First-principles data

When a Ga atom (bonded to 4 O at 1.78 to 1.86 Å) in amorphous In-Ga mixed oxide with a molar In-to-Ga ratio of 1:5 (no defects, quench #3) is calculated with DFT (r2SCAN) (remark: such values missed their lab check; a learned potential made the glass), the quadrupole coupling C_Q of ⁷¹Ga is -16.6 MHz and the field-gradient asymmetry η is 0.45.
We ran LAK on r2SCAN geometries on a Ga atom (neighbours O at 1.80, 1.87, 1.87 and 1.88 Å; nearest metal Ga at 3.15 Å; 2.41 Å from the defect) at interstitial H (charge +1; as a hydroxyl; nearest metals Zn at 2.3 Å, Zn at 2.4 Å, Ga at 2.4 Å, Ga at 2.5 Å and In at 3.0 Å) in amorphous oxide with a metal composition of In:Ga:Zn = 2:3:1 (remark: such values missed their lab check; a learned potential made the glass; the sign means little, as η is near 1) and found that its quadrupole coupling C_Q of ⁷¹Ga is -20.0 MHz and its field-gradient asymmetry η is 0.97.